| compound | system | method | remark | result |
|---|---|---|---|---|
| orthorhombic (Pca2_1) Hf0.5Zr0.5O2(001) ferroelectric capacitor with W(110) electrodes at zero bias | 8 cation planes thick, ordered alloy, bcc W strained to fit the film, single domain, polarization counted from cubic fluorite, with Sn in place of all the outermost cations at its top interface, polarized away from the top interface, at the interface that the polarization points toward | r²SCAN+rVV10 | not checked against measurements; an interface reacted | areal density of contacts from the film's O to the electrode's W 8.8 per nm²; shortest length of contacts from the film's O to the electrode's W 2.01 Å; mean length of contacts from the film's O to the electrode's W 2.08 Å; areal density of contacts from the film's Zr to the electrode's W 15.1 per nm²; shortest length of contacts from the film's Zr to the electrode's W 2.84 Å; mean length of contacts from the film's Zr to the electrode's W 3.27 Å |
| a shorted capacitor of polar (Pca21) ZrO2 (001) between W(110) electrodes | 8 cation planes thick, bcc W strained to fit the film, abrupt single-domain model, polarization counted from cubic fluorite, with 1/2 O removed and 1/2 N added for each outermost cation at its top interface, polarized toward the top interface, at the interface that the polarization points toward | r²SCAN+rVV10 | not checked against measurements | areal density of contacts from the film's O to the electrode's W 3.8 per nm²; shortest length of contacts from the film's O to the electrode's W 2.02 Å; mean length of contacts from the film's O to the electrode's W 2.07 Å; areal density of contacts from the film's N to the electrode's W 11.3 per nm²; shortest length of contacts from the film's N to the electrode's W 2.03 Å; mean length of contacts from the film's N to the electrode's W 2.16 Å |